Calculated properties

Within DFT (PBE), InSb (indium antimonide) in Immm, no. 71 is found to have a formation energy of 0.01 eV per atom. Experiment gives InSb (F-43m) a formation enthalpy of -31.13 kJ/mol (298 K).
Within WC, Pb2ZrTiO6 (PZT 50/50) in P4/mmm, no. 123 (initial space group P4/mmm) (remark: doubtful: it includes the strain energy of another functional's geometry) is found to have a formation energy of -2.41 eV per atom.
Within DFT (PBE), HfO6Sr2Ti in I4/m, no. 87 is found to have a formation energy of -3.29 eV per atom.
I3Na in I4/mmm, no. 139 was studied in vdW-DF, where its formation energy equals -0.95 eV per atom.